First-principles data

cleavage of chain-like *C6 into 2 *CCC on the (110) facet of Mo, chain-C6: a chain of bare carbon atoms / r²SCAN+rVV10//rev-vdW-DF2 (remark: the same calculation in rev-vdW-DF2 missed its lab check) / reaction barrier measured from the adsorbed reactant 1.45 eV
reaction Ru(acac)2(CO)2* → Ru(CH3C(O)CHC(CH2)O)(acac)(CO)2* + H* on Ru(0001) precovered with 1.9 acac per nm², 1.59 nm² cell, acac: acetylacetonate / rev-vdW-DF2 (remark: this method missed its lab check on clean surfaces' barriers) / reaction barrier measured from the adsorbed reactant 0.22 eV / transition-state destabilisation relative to the clean surface, both energies referenced to the gas (positive = less stable) 0.85 eV